Relaxed structures from a DFT study of these cases:
- P on Si's site with added H near the interface of Si3N4 on Si(001)
- P on Si's site near the interface of Si3N4 on Si(001)

They can include metastable forms and reference structures, such as a clean host or a free molecule. Learned potentials proposed many of the starting structures, and made any amorphous part.

A periodic cell (H18N72PSi162, charge +2, net moment 1 μB), relaxed in r2SCAN:
253
Lattice="11.5491 0 0 0 11.5491 0 0.5542 0.4135 28.1478" pbc="T T T"
N 6.867 3.533 0.029
Si 6.568 8.953 0.037
N 11.415 5.016 0.102
N 6.575 10.643 0.131
H 0.096 5.992 0.251
N 4.042 3.93 0.465
N 4.165 0.22 0.576
Si 9.73 0.443 0.798
Si 9.931 4.546 0.97
Si 9.725 8.462 0.957
Si 2.485 3.453 1.139
Si 5.645 3.799 1.212
Si 2.557 11.521 1.236
Si 2.815 7.727 1.325
Si 5.654 11.415 1.413
Si 5.213 7.835 1.54
Si 9.966 2.359 2.235
Si 2.129 5.666 2.347
Si 9.769 6.385 2.382
Si 5.885 5.81 2.507
Si 9.636 10.182 2.5
Si 5.996 1.919 2.582
Si 2.164 9.634 2.583
Si 2.271 1.808 2.713
Si 5.717 9.672 2.932
Si 8.035 2.162 3.735
Si 0.186 6.048 3.698
Si 0.206 2.145 3.795
Si 7.872 6.05 3.771
Si 0.1 9.881 3.773
Si 3.969 5.77 3.889
Si 7.819 9.853 3.959
Si 4.15 1.932 4.059
Si 3.839 9.74 4.223
Si 0.179 4.111 5.121
Si 7.927 4.082 5.124
Si 0.163 7.921 5.15
Si 0.162 0.223 5.205
Si 7.894 0.273 5.236
Si 7.852 7.885 5.247
Si 4.046 3.929 5.309
Si 3.955 7.696 5.322
Si 4.005 0.122 5.501
Si 9.825 4.061 6.524
Si 9.806 0.181 6.609
Si 2.062 4.032 6.568
Si 6.021 4.034 6.567
Si 5.931 7.84 6.606
Si 2.02 7.85 6.612
Si 9.804 7.861 6.559
Si 2.011 0.204 6.692
Si 6.012 0.187 6.691
Si 9.807 2.153 7.923
Si 9.804 5.951 7.946
Si 5.975 2.148 7.985
Si 2.035 2.154 7.989
Si 2.053 5.934 7.962
Si 5.966 5.931 7.969
Si 2.067 9.77 7.976
Si 5.971 9.757 7.979
Si 9.803 9.771 7.957
Si 4.004 2.158 9.294
Si 7.906 2.153 9.322
Si 11.682 2.154 9.35
Si 11.706 5.938 9.339
Si 4.005 5.961 9.289
Si 7.883 5.951 9.329
Si 7.882 9.741 9.345
Si 4.017 9.774 9.305
Si 11.713 9.746 9.352
Si 4.014 0.187 10.589
Si 7.888 0.186 10.605
Si 11.713 0.179 10.622
Si 3.993 4.071 10.679
Si 7.874 4.061 10.728
Si 11.71 4.063 10.742
Si 4.011 7.85 10.699
Si 11.723 7.822 10.747
Si 7.868 7.828 10.752
Si 2.1 0.206 11.948
Si 5.943 0.227 11.918
Si 9.797 11.674 11.965
Si 2.105 4.086 12.094
Si 5.902 4.083 12.05
Si 9.798 4.071 12.101
Si 2.115 7.83 12.118
Si 5.907 7.835 12.108
Si 9.798 7.791 12.117
Si 2.141 2.104 13.341
Si 5.87 2.119 13.319
Si 9.802 2.051 13.274
Si 2.067 9.858 13.318
Si 5.97 9.883 13.28
Si 9.793 9.772 13.361
Si 2.14 5.934 13.6
Si 5.879 5.914 13.559
Si 9.799 5.922 13.596
Si 7.844 2.024 14.529
Si 11.737 2.029 14.598
Si 4.027 10.018 14.57
Si 7.855 9.74 14.678
Si 11.718 9.771 14.718
Si 4.002 2.203 14.799
Si 7.807 5.849 14.92
Si 11.764 5.927 14.984
Si 4.025 5.929 15.111
Si 7.828 11.721 15.917
Si 4.136 8.22 15.968
Si 11.612 11.723 16.026
Si 3.988 0.282 16.135
Si 7.868 3.746 16.074
Si 11.715 3.796 16.095
Si 7.772 7.87 16.144
Si 11.829 7.977 16.25
Si 4.014 3.815 16.577
H 9.609 9.793 17.133
Si 9.658 0.687 17.308
Si 9.796 3.16 17.282
Si 9.734 8.305 17.313
Si 2.358 8.675 17.363
Si 6.016 11.702 17.421
P 1.943 11.783 17.386
Si 5.917 8.532 17.472
Si 6.186 3.221 17.65
Si 1.828 3.324 17.701
N 6.063 10.133 18.198
N 2.082 10.316 18.231
N 1.619 1.574 18.44
N 6.288 1.553 18.46
N 2.788 7.457 18.531
N 5.672 7.374 18.737
H 6.395 6.66 18.795
N 9.817 4 18.865
N 6.664 4.339 18.943
N 1.36 4.501 18.933
H 11.602 7.184 18.876
H 6.773 10.095 18.94
N 4.033 5.106 19.424
Si 4.196 6.839 19.405
N 11.125 9.891 19.434
Si 9.909 11.146 19.415
Si 1.369 7.343 19.522
Si 9.814 8.704 19.619
Si 8.24 4.069 19.672
Si 11.343 4.241 19.75
Si 1.224 10.165 19.807
Si 0.762 1.341 20.069
N 8.741 10.065 20.125
N 10.653 0.86 20.238
Si 6.431 1.688 20.226
Si 5.384 4.307 20.189
Si 2.49 4.898 20.259
H 10.037 1.641 20.438
N 1.666 8.747 20.515
N 7.844 2.617 20.606
N 0.518 2.909 20.637
N 5.121 2.71 20.699
N 1.759 6.342 20.796
N 1.591 11.536 20.817
H 4.018 10.268 20.868
N 9.301 7.751 20.985
N 8.412 5.044 21.085
H 6.119 8.64 21.067
N 4.169 7.18 21.176
N 10.974 5.057 21.258
N 6.005 0.56 21.503
Si 2.593 7.735 21.519
H 6.534 5.801 21.603
Si 8.349 9.203 21.61
N 5.795 5.112 21.661
Si 9.615 6.143 21.683
N 6.625 9.211 21.744
N 3.103 4.381 21.807
N 3.998 10.398 21.881
Si 11.266 3.477 22.036
Si 8.317 3.584 21.992
Si 4.9 1.796 22.157
Si 4.299 5.711 22.213
Si 2.671 11.476 22.242
Si 5.711 10.57 22.296
N 3.185 1.578 22.355
N 9.801 2.768 22.373
H 11.599 8.792 22.521
Si 2.521 3.11 22.832
H 11.039 11.558 22.801
N 11.315 7.967 23.038
N 2.416 8.086 23.103
N 0.836 3.034 23.208
N 8.975 9.531 23.232
N 9.307 6.407 23.416
N 8.008 3.801 23.701
N 5.454 2.032 23.814
Si 9.829 8.075 23.831
N 2.111 10.839 23.808
N 10.904 11.514 23.811
N 8.235 0.937 23.852
Si 9.12 2.406 23.898
N 4.229 5.95 23.916
Si 1.114 7.426 23.924
N 6.062 10.822 24.004
N 1.369 5.784 24.079
H 4.446 7.918 24.245
Si 9.239 11.074 24.176
Si 2.68 9.245 24.315
Si 6.601 0.88 24.442
N 3.094 3.528 24.372
H 0.604 5.272 24.51
Si 8.4 5.32 24.474
Si 2.835 5.203 24.743
N 4.312 8.822 24.69
Si 11.997 2.741 24.835
Si 0.81 11.537 24.775
N 7.054 6.299 24.883
Si 5.506 5.639 25.017
N 10.29 2.506 25.069
Si 4.479 2.794 25.067
N 1.415 8.428 25.319
Si 5.568 9.767 25.287
N 1.305 1.483 25.531
N 10.109 8.391 25.554
N 5.25 4.137 25.79
N 11.955 4.082 25.899
N 8.825 10.835 25.855
N 9.12 4.881 26.009
N 11.904 10.707 26.148
N 6.592 1.006 26.189
Si 10.314 3.721 26.244
N 3.938 1.727 26.313
N 6.995 8.839 26.283
Si 11.676 9.028 26.257
Si 6.779 7.074 26.442
Si 8.831 9.221 26.351
N 2.822 5.336 26.485
N 4.767 10.573 26.53
N 5.203 6.517 26.571
Si 2.318 1.713 26.935
Si 5.05 0.631 26.998
H 4.044 10.037 26.991
Si 8.018 11.935 27.026
Si 4.451 5.06 27.068
Si 1.427 4.571 27.155
H 10.258 3.263 27.635
Si 8.588 5.084 27.674
N 7.8 6.584 27.692
Si 12.016 11.062 27.825
N 9.055 1.319 27.906
N 2.066 3.176 27.936
H 2.983 8.323 28.044
N 11.618 9.236 28.029
N 2.046 11.882 27.998
H 7.748 2.976 28.108
H 8.395 7.311 28.075
N 8.853 9.003 28.063

A periodic cell (H18N72PSi162, charge +3), relaxed in r2SCAN:
253
Lattice="11.5491 0 0 0 11.5491 0 0.5542 0.4135 28.1478" pbc="T T T"
N 6.871 3.535 0.031
Si 6.567 8.955 0.028
N 11.426 5.008 0.116
N 6.585 10.647 0.138
H 0.082 5.995 0.231
N 4.043 3.924 0.467
N 4.167 0.218 0.58
Si 9.735 0.434 0.794
Si 9.725 8.461 0.946
Si 9.934 4.538 0.966
Si 2.487 3.444 1.133
Si 5.646 3.798 1.21
Si 2.559 11.522 1.234
Si 2.815 7.729 1.325
Si 5.657 11.415 1.411
Si 5.215 7.838 1.535
Si 9.965 2.353 2.244
Si 2.13 5.668 2.351
Si 9.767 6.385 2.386
Si 5.883 5.811 2.506
Si 9.635 10.171 2.508
Si 5.999 1.92 2.586
Si 2.161 9.631 2.59
Si 2.272 1.809 2.721
Si 5.716 9.667 2.936
Si 8.036 2.16 3.74
Si 0.186 6.042 3.695
Si 0.209 2.143 3.798
Si 7.872 6.049 3.77
Si 0.097 9.881 3.774
Si 3.97 5.768 3.89
Si 7.814 9.856 3.963
Si 4.153 1.933 4.06
Si 3.836 9.746 4.225
Si 0.178 4.111 5.128
Si 7.926 4.083 5.129
Si 0.161 0.223 5.211
Si 7.895 0.274 5.244
Si 0.16 7.92 5.154
Si 4.046 3.928 5.315
Si 3.96 7.693 5.324
Si 7.852 7.884 5.252
Si 4.006 0.121 5.508
Si 9.825 4.06 6.528
Si 9.806 0.182 6.614
Si 2.064 4.032 6.573
Si 6.023 4.034 6.571
Si 5.933 7.842 6.609
Si 2.02 7.855 6.611
Si 9.803 7.862 6.561
Si 2.01 0.206 6.695
Si 6.013 0.188 6.695
Si 9.806 2.152 7.928
Si 9.803 5.951 7.949
Si 5.974 2.147 7.989
Si 2.035 2.154 7.993
Si 2.055 5.936 7.963
Si 5.964 5.931 7.972
Si 2.069 9.773 7.979
Si 5.973 9.759 7.983
Si 9.805 9.774 7.961
Si 4.005 2.159 9.296
Si 7.905 2.154 9.324
Si 11.706 5.942 9.338
Si 4.006 5.965 9.29
Si 7.883 5.953 9.33
Si 7.883 9.741 9.347
Si 4.018 9.774 9.306
Si 11.682 2.155 9.352
Si 11.713 9.747 9.353
Si 4.014 0.187 10.588
Si 7.887 0.186 10.606
Si 11.715 0.18 10.622
Si 3.991 4.072 10.678
Si 7.872 4.061 10.728
Si 11.711 4.065 10.739
Si 11.726 7.826 10.747
Si 4.012 7.852 10.7
Si 7.869 7.83 10.752
Si 2.102 0.207 11.948
Si 5.942 0.227 11.919
Si 5.901 4.086 12.049
Si 9.798 11.675 11.964
Si 2.105 4.089 12.093
Si 9.797 4.074 12.099
Si 2.117 7.831 12.119
Si 5.907 7.835 12.107
Si 9.799 7.792 12.116
Si 2.141 2.106 13.337
Si 5.868 2.12 13.316
Si 9.803 2.053 13.271
Si 2.067 9.86 13.317
Si 5.97 9.882 13.278
Si 9.795 9.773 13.359
Si 2.14 5.936 13.598
Si 5.879 5.916 13.558
Si 9.8 5.924 13.593
Si 7.842 2.027 14.528
Si 11.739 2.031 14.596
Si 4.027 10.018 14.571
Si 7.855 9.741 14.676
Si 11.718 9.772 14.718
Si 4.001 2.206 14.798
Si 7.807 5.851 14.918
Si 11.766 5.928 14.984
Si 4.025 5.928 15.112
Si 7.832 11.722 15.913
Si 4.138 8.219 15.966
Si 11.611 11.725 16.024
Si 3.989 0.284 16.132
Si 7.869 3.749 16.072
Si 11.715 3.797 16.093
Si 7.775 7.871 16.14
Si 11.83 7.979 16.248
Si 4.014 3.817 16.576
H 9.605 9.794 17.126
Si 9.659 0.689 17.308
Si 9.797 3.162 17.282
Si 9.735 8.307 17.313
Si 2.361 8.676 17.364
Si 6.018 11.703 17.421
P 1.944 11.784 17.386
Si 5.918 8.532 17.471
Si 6.188 3.221 17.651
Si 1.828 3.323 17.702
N 6.065 10.134 18.192
N 2.081 10.316 18.228
N 1.619 1.574 18.437
N 6.289 1.553 18.458
N 2.788 7.457 18.528
N 5.673 7.373 18.733
H 6.396 6.661 18.795
N 9.817 3.999 18.863
N 6.664 4.338 18.941
N 1.36 4.5 18.932
H 11.603 7.183 18.873
H 6.762 10.094 18.948
N 4.033 5.105 19.423
Si 4.196 6.839 19.404
N 11.125 9.891 19.431
Si 9.908 11.146 19.416
Si 1.368 7.342 19.521
Si 9.813 8.705 19.62
Si 8.24 4.069 19.671
Si 11.344 4.241 19.75
Si 1.223 10.164 19.807
Si 0.762 1.342 20.07
N 8.74 10.066 20.125
N 10.653 0.862 20.233
Si 6.433 1.687 20.226
Si 5.384 4.306 20.189
Si 2.491 4.897 20.259
H 10.035 1.643 20.433
N 1.665 8.747 20.513
N 7.845 2.617 20.606
N 0.519 2.909 20.638
N 5.12 2.708 20.698
N 1.76 6.341 20.794
N 1.591 11.536 20.815
H 4.014 10.261 20.87
N 9.301 7.752 20.984
N 8.412 5.044 21.084
H 6.114 8.629 21.079
N 4.171 7.18 21.174
N 10.974 5.057 21.258
N 6.005 0.559 21.503
Si 2.595 7.735 21.517
H 6.534 5.801 21.603
Si 8.347 9.203 21.609
N 5.795 5.111 21.662
Si 9.615 6.144 21.681
N 6.623 9.209 21.744
N 3.103 4.38 21.807
N 3.997 10.397 21.882
Si 11.265 3.478 22.037
Si 8.316 3.585 21.991
Si 4.899 1.796 22.155
Si 4.3 5.711 22.213
Si 2.67 11.476 22.241
Si 5.71 10.569 22.294
N 3.183 1.577 22.356
N 9.8 2.769 22.375
H 11.6 8.789 22.514
Si 2.52 3.109 22.832
H 11.039 11.561 22.802
N 11.315 7.967 23.036
N 2.417 8.082 23.101
N 0.834 3.034 23.211
N 8.974 9.532 23.232
N 9.306 6.408 23.414
N 8.006 3.803 23.702
N 5.454 2.032 23.814
Si 9.829 8.075 23.827
N 2.11 10.838 23.808
N 10.904 11.516 23.811
N 8.234 0.938 23.853
Si 9.117 2.407 23.898
N 4.228 5.949 23.917
Si 1.113 7.423 23.92
N 6.06 10.822 24.004
N 1.368 5.781 24.08
H 4.445 7.918 24.248
Si 9.24 11.075 24.172
Si 2.679 9.243 24.311
Si 6.601 0.88 24.439
N 3.093 3.526 24.373
H 0.6 5.269 24.502
Si 8.398 5.324 24.471
Si 2.834 5.201 24.742
N 4.309 8.822 24.694
Si 11.994 2.739 24.836
Si 0.81 11.535 24.773
N 7.053 6.301 24.885
Si 5.505 5.638 25.017
N 10.285 2.506 25.073
Si 4.479 2.794 25.064
N 1.416 8.424 25.317
Si 5.566 9.768 25.284
N 1.302 1.481 25.533
N 10.109 8.389 25.553
N 5.251 4.135 25.791
N 11.952 4.079 25.906
N 8.829 10.836 25.856
N 9.12 4.887 26.009
N 11.906 10.704 26.147
N 6.595 1.006 26.19
Si 10.31 3.724 26.242
N 3.939 1.726 26.314
N 6.996 8.84 26.286
Si 11.676 9.024 26.25
Si 8.833 9.222 26.346
Si 6.778 7.074 26.443
N 2.822 5.332 26.486
N 4.775 10.57 26.539
N 5.203 6.515 26.575
Si 2.319 1.71 26.93
Si 5.053 0.631 26.995
H 4.034 10.042 26.981
Si 8.022 11.936 27.021
Si 4.452 5.057 27.065
Si 1.429 4.567 27.155
H 10.241 3.276 27.641
Si 8.587 5.09 27.67
N 7.796 6.587 27.698
Si 12.021 11.054 27.821
N 9.06 1.317 27.911
N 2.067 3.171 27.937
H 2.979 8.324 28.045
N 11.621 9.23 28.027
N 2.046 11.881 28.002
H 7.744 2.978 28.097
H 8.396 7.315 28.073
N 8.853 9.005 28.062

A periodic cell (H18N72PSi162, net moment 1 μB), relaxed in r2SCAN:
253
Lattice="11.5491 0 0 0 11.5491 0 0.5542 0.4135 28.1478" pbc="T T T"
N 6.86 3.53 0.024
Si 6.567 8.948 0.048
N 11.401 5.027 0.083
N 6.558 10.637 0.12
H 0.114 5.986 0.276
N 4.039 3.936 0.461
N 4.159 0.22 0.569
Si 9.716 0.456 0.802
Si 9.925 4.555 0.978
Si 9.722 8.465 0.973
Si 2.481 3.464 1.145
Si 5.642 3.799 1.214
Si 2.551 11.52 1.238
Si 2.815 7.727 1.326
Si 5.648 11.414 1.413
Si 5.211 7.831 1.544
Si 9.969 2.369 2.22
Si 2.126 5.666 2.345
Si 9.77 6.387 2.375
Si 5.886 5.807 2.51
Si 9.633 10.203 2.484
Si 5.992 1.918 2.578
Si 2.164 9.638 2.576
Si 2.267 1.808 2.703
Si 5.718 9.676 2.928
Si 8.035 2.163 3.725
Si 0.184 6.055 3.703
Si 0.201 2.148 3.791
Si 7.874 6.05 3.773
Si 0.1 9.882 3.77
Si 3.966 5.772 3.889
Si 7.825 9.847 3.953
Si 4.144 1.933 4.055
Si 3.841 9.732 4.22
Si 0.182 4.109 5.114
Si 7.929 4.079 5.12
Si 0.165 7.924 5.147
Si 0.163 0.223 5.197
Si 7.892 0.27 5.226
Si 7.851 7.886 5.245
Si 4.046 3.929 5.305
Si 3.947 7.699 5.324
Si 4.003 0.122 5.492
Si 9.827 4.06 6.522
Si 9.806 0.18 6.602
Si 2.062 4.032 6.568
Si 6.02 4.034 6.566
Si 2.018 7.844 6.619
Si 5.929 7.837 6.605
Si 9.806 7.858 6.559
Si 2.012 0.201 6.689
Si 6.01 0.187 6.685
Si 9.81 2.151 7.917
Si 9.806 5.948 7.945
Si 5.976 2.147 7.982
Si 2.039 2.152 7.987
Si 2.051 5.931 7.967
Si 5.967 5.932 7.969
Si 2.063 9.767 7.977
Si 5.968 9.757 7.974
Si 9.8 9.771 7.95
Si 4.006 2.154 9.297
Si 7.909 2.152 9.32
Si 7.884 5.949 9.331
Si 11.706 5.933 9.344
Si 4.006 5.954 9.294
Si 7.879 9.741 9.341
Si 4.015 9.772 9.307
Si 11.685 2.151 9.35
Si 11.709 9.748 9.351
Si 4.014 0.184 10.596
Si 7.888 0.184 10.605
Si 11.711 0.177 10.628
Si 3.996 4.065 10.688
Si 7.876 4.059 10.732
Si 11.71 4.06 10.747
Si 4.011 7.846 10.704
Si 11.72 7.823 10.748
Si 7.867 7.829 10.754
Si 5.946 0.223 11.921
Si 2.101 0.205 11.956
Si 9.795 11.675 11.969
Si 2.105 4.083 12.099
Si 5.907 4.078 12.055
Si 9.797 4.069 12.104
Si 2.111 7.83 12.119
Si 5.909 7.831 12.111
Si 9.798 7.792 12.117
Si 5.866 2.114 13.326
Si 9.8 2.051 13.282
Si 2.071 9.855 13.327
Si 5.974 9.878 13.282
Si 2.139 2.101 13.351
Si 9.795 9.773 13.366
Si 2.134 5.937 13.602
Si 5.877 5.91 13.561
Si 9.8 5.924 13.596
Si 7.842 2.02 14.537
Si 11.731 2.029 14.606
Si 4.033 10.021 14.578
Si 7.858 9.74 14.681
Si 11.724 9.775 14.726
Si 3.999 2.198 14.81
Si 7.806 5.848 14.923
Si 11.758 5.93 14.991
Si 4.021 5.928 15.116
Si 7.822 11.716 15.926
Si 4.139 8.217 15.97
Si 11.611 11.723 16.035
Si 3.975 0.286 16.147
Si 7.863 3.747 16.078
Si 11.716 3.799 16.102
Si 7.769 7.871 16.147
Si 11.834 7.978 16.254
Si 4.008 3.809 16.582
H 9.604 9.795 17.161
Si 9.651 0.693 17.308
Si 9.795 3.155 17.278
Si 9.734 8.303 17.311
Si 2.358 8.683 17.359
Si 6.006 11.7 17.419
P 1.946 11.777 17.381
Si 5.916 8.532 17.472
Si 6.177 3.22 17.643
Si 1.829 3.32 17.695
N 6.051 10.133 18.207
N 2.085 10.315 18.245
N 1.614 1.57 18.447
N 6.285 1.55 18.464
N 2.79 7.466 18.537
H 6.389 6.654 18.789
N 5.677 7.378 18.75
N 9.813 3.999 18.867
N 6.659 4.337 18.945
N 1.359 4.499 18.937
H 11.598 7.186 18.885
H 6.777 10.096 18.934
N 4.032 5.112 19.429
Si 4.195 6.845 19.406
N 11.124 9.889 19.442
Si 9.906 11.145 19.408
Si 1.369 7.348 19.521
Si 9.815 8.701 19.616
Si 8.237 4.067 19.668
Si 11.341 4.238 19.745
Si 1.223 10.165 19.808
Si 0.756 1.338 20.062
N 8.739 10.061 20.124
N 10.649 0.85 20.248
Si 6.427 1.688 20.22
Si 5.382 4.308 20.187
Si 2.487 4.902 20.255
H 10.032 1.636 20.432
N 1.66 8.749 20.524
N 7.839 2.616 20.609
N 0.508 2.905 20.635
N 5.118 2.711 20.702
N 1.755 6.345 20.796
N 1.585 11.536 20.823
H 4.014 10.27 20.866
N 9.301 7.75 20.987
H 6.129 8.659 21.042
N 8.408 5.043 21.085
N 4.165 7.182 21.181
N 10.972 5.056 21.258
N 6.002 0.561 21.502
Si 2.588 7.734 21.522
H 6.53 5.801 21.604
Si 8.351 9.203 21.607
N 5.791 5.111 21.662
Si 9.613 6.141 21.683
N 6.624 9.212 21.741
N 3.098 4.382 21.804
N 3.996 10.399 21.88
Si 11.262 3.475 22.032
Si 8.313 3.582 21.991
Si 4.899 1.797 22.156
Si 4.295 5.712 22.211
Si 2.666 11.476 22.241
Si 5.71 10.571 22.294
N 3.183 1.578 22.355
N 9.798 2.768 22.373
H 11.596 8.79 22.518
Si 2.518 3.11 22.829
H 11.032 11.561 22.799
N 11.313 7.969 23.042
N 2.413 8.087 23.106
N 0.834 3.034 23.203
N 8.972 9.53 23.231
N 9.307 6.404 23.418
N 8.004 3.799 23.701
N 5.451 2.031 23.813
Si 9.826 8.075 23.834
N 2.109 10.839 23.808
N 10.901 11.512 23.809
N 8.232 0.937 23.851
Si 9.118 2.405 23.898
N 4.226 5.95 23.913
Si 1.111 7.429 23.928
N 6.061 10.82 24
N 1.367 5.786 24.079
H 4.446 7.918 24.235
Si 9.236 11.073 24.179
Si 2.678 9.246 24.318
Si 6.598 0.879 24.443
N 3.092 3.53 24.367
H 0.605 5.274 24.517
Si 8.4 5.316 24.478
Si 2.833 5.204 24.742
N 4.312 8.82 24.683
Si 11.997 2.743 24.831
Si 0.807 11.538 24.776
N 7.052 6.295 24.879
Si 5.503 5.638 25.016
N 10.291 2.506 25.063
Si 4.474 2.793 25.067
N 1.412 8.431 25.322
Si 5.568 9.764 25.286
N 1.304 1.485 25.526
N 10.105 8.392 25.555
N 5.245 4.137 25.787
N 11.956 4.085 25.89
N 8.817 10.832 25.853
N 9.119 4.873 26.008
N 11.897 10.711 26.147
N 6.585 1.006 26.185
Si 10.317 3.716 26.246
N 3.933 1.728 26.309
N 6.99 8.836 26.275
Si 11.672 9.033 26.265
Si 6.778 7.073 26.44
Si 8.826 9.22 26.355
N 2.819 5.339 26.48
N 4.753 10.576 26.514
N 5.201 6.518 26.563
Si 2.314 1.715 26.938
Si 5.043 0.63 26.999
H 4.052 10.031 26.999
Si 8.009 11.935 27.031
Si 4.447 5.063 27.069
Si 1.421 4.575 27.154
H 10.28 3.246 27.628
Si 8.589 5.077 27.68
N 7.802 6.579 27.681
Si 12.004 11.075 27.828
N 9.044 1.326 27.895
N 2.063 3.182 27.93
H 2.989 8.325 28.043
N 11.609 9.243 28.029
N 2.043 11.883 27.991
H 7.753 2.975 28.119
H 8.39 7.308 28.075
N 8.848 8.999 28.064
